a-InGaZnO (In:Ga:Zn = 1:2:1), O atom (bonded to 1 In and 2 Ga at 1.85 to 2.11 Å), quenched structure 8, no defects
functional: LAK on r²SCAN geometries
remark: such values missed their lab check; a learned potential made the glass
nuclear quadrupole coupling constant C_Q of ¹⁷O: 4.58 MHz

a-InZnO (In:Zn = 2:1), O atom (bonded to 3 In and 1 Zn at 1.98 to 2.30 Å) (the higher in coupling of 2 such), quenched structure 6, no defects
functional: r²SCAN with semicore states
remark: such values missed their lab check; a learned potential made the glass
nuclear quadrupole coupling constant C_Q of ¹⁷O: 2.04 MHz